First-principles data

With GGA-PBEsol, we obtain for Sb_Zr (site 1 of 4) in rhombohedral ZrSiC2 (R3m, No. 160) (doped with 25% antimony) a lattice parameter along the a axis of 3.279 Å, a c-axis lattice parameter of 67.92 Å, an avg. dopant–NN distance (4 neighbors) of 2.156 Å and a relative change in volume per atom of 0.214 %.

Calculations on Mg_In in rhombohedral InFe3O6 (R3, No. 146) (substituted fraction x = 1/4) with optB88-vdW yield a calculated occupied-unoccupied gap of 0.000 eV.

With GGA-PBE, we obtain for tetragonal CoNiIn2 (P4/mmm, No. 123) an electronic DOS in a window of about ±0.4 eV centered on the Fermi energy of 0.580 states/eV per atom, a spin polarization near EF of -7.90 % and a maximum site-projected spin moment of 0.600 Bohr magnetons.

With PBE+D3(BJ), we obtain for a sheet of rhombohedral ordered InSe0.5S0.5 (R3m, No. 160) (2L) a mean nearest-neighbour (NN) spacing of 2.599 Å, a vertical distance between the top and bottom atoms of 13.47 Å and a mean interlayer d-spacing of 8.188 Å.

With PET-OMAD-S (machine-learned potential), we obtain for monoclinic BiSb3SeTe5(010) surface (Cm, No. 8) (film thickness 4.3 Å) a surface formation energy of 0.25 J m-2.

With HSE06@PBE, we obtain for γ-LiAlO2(001) surface (film thickness 4.7 Å) a conduction band minimum below the vacuum level of 2.25 eV.

With MACE-MPA-0 (machine-learned potential), we obtain for a sheet of Hf3ZrSe7Te an E_form of -1.30 eV/atom.

With GGA-PBEsol, we obtain for hexagonal NaMo3Se3 (P63/m, No. 176) a V/N of 20.4 A^3/atom.

With GGA-PBEsol, we obtain for Cd_Fe in monoclinic KFeTe2 (C2/c, No. 15) (+3% (010) epitaxial strain, dopant fraction 1/8) (remark: doubtful: the moment doesn't fit the electron count, so bands are partly filled on this k-mesh) a total magnetic moment per cell of 4.748 Bohr magnetons and a maximum site-projected spin moment of 3.066 Bohr magnetons.

With r²SCAN, we obtain for tetragonal LaFeSi(100) surface (P4/nmm, No. 129) (film thickness 4.0 Å) (remark: doubtful) a surface formation energy of 1.41 J m-2.

With r²SCAN+SOC, we obtain for the (110) surface of Mo (Im-3m) (8.9 Å film) (remark: doubtful: it includes the strain energy of another functional's geometry) a surface formation energy of 3.08 J m-2. In experiments on Mo (Im-3m), the mean surface energy is 1.96 J/m² (solid-vapor, at the melting point).

Calculations on monoclinic HfZrAlN3 (C2, No. 5) with GGA-PBEsol yield an electronic DOS in a window of about ±0.4 eV centered on the Fermi energy of 0.245 states/eV per atom.